Calculated properties

- amorphous InGaZnO4, In atom (with a share of the trapped electrons; neighbours O at 2.10, 2.10, 2.20, 2.29 and 2.42 Å; nearest metal Ga at 3.16 Å; 2.12 Å from the defect) at an O vacancy (charge 0; the missing O was bonded to 1 In, 1 Ga and 1 Zn; nearest metals Ga at 1.8 Å, In at 2.1 Å, Zn at 2.4 Å, Ga at 2.8 Å and Ga at 3.2 Å): r2SCAN (remark: a learned potential made the glass; it may ionize in a larger cell) sphere-projected s population difference for the same atom (defective minus defect-free) 0.06